* ordered Sn0.125Si0.375Ge0.5 in R3m, -1.5% biaxial strain in the (0001) plane: SevenNet-l3i5 (machine-learned potential) strain energy 4.241 meV/atom, mean biaxial stress (tension positive) -1.966 GPa
* rutile-type WO2, +1.2% biaxial strain in the (001) plane: DFT-LDA strain energy 6.899 meV/atom, mean biaxial stress (tension positive) 8.555 GPa
* ordered InGa0.5Al0.5O3 in P-6m2, +3% biaxial strain in the (11-20) plane: SevenNet-l3i5+D3(BJ) (machine-learned potential) strain energy 16.97 meV/atom, mean biaxial stress (tension positive) 7.948 GPa
* GaN, +2% biaxial strain in the (0001) plane, other dimensions held: GFN1-xTB (tight binding) strain energy 7.385 meV/atom, mean biaxial stress (tension positive) 4.317 GPa
* cubic CsSnBr3, +1% biaxial strain in the (110) plane: DFT-LDA strain energy 0.893 meV/atom, mean biaxial stress (tension positive) 0.377 GPa
* Cd3ZnS2Se2 in Pm, +2.4% biaxial strain in the (001) plane: DFT (PBEsol) strain energy 8.208 meV/atom, mean biaxial stress (tension positive) 2.312 GPa
* MgZn5O6 in Cm, +2.4% uniaxial strain along [100], other dimensions held: rigid-ion Morse (force field) strain energy 4.207 meV/atom, uniaxial stress (tension positive) 4.761 GPa
* gray antimony (Sb), +0.75% biaxial strain in the (0001) plane: DFT (PBEsol) strain energy 1.006 meV/atom, mean biaxial stress (tension positive) 0.720 GPa
* β-quartz SiO2, +1% uniaxial strain along [11-20]: PET-OMAD-S (machine-learned potential) strain energy 0.513 meV/atom, uniaxial stress (tension positive) 1.195 GPa
* W3Ge2Si4 in Cm, +2.25% biaxial strain in the (001) plane, other dimensions held: PET-OMat-S (machine-learned potential) strain energy 20.28 meV/atom, mean biaxial stress (tension positive) 9.589 GPa
* ordered In0.5Ga0.25Al0.25N in Pm, -2% uniaxial strain along [001]: PET-MAD-S 1.6 (machine-learned potential) strain energy 3.432 meV/atom, uniaxial stress (tension positive) -4.202 GPa
* CdFe2O4 in I41/amd, +3% shear strain between [110] and [001]: PET-OMat-S (machine-learned potential) (remark: doubtful) strain energy 2.410 meV/atom, σ_shear 2.192 GPa